{"formula": "BN: monolayer hexagonal BN with 1 Al and 4 C added, and 1 B removed, structure 4dc1a7", "xc": "r2SCAN", "energy from the start [eV]": -7.90}